DFT results

Hg7Cd8AuTe8S8 [P1] | r²SCAN+rVV10 | V/N: 29.2 Å³ per atom
SnAsTe3 [#160] | DFT (r2SCAN) | V/N: 30.9 Å³ per atom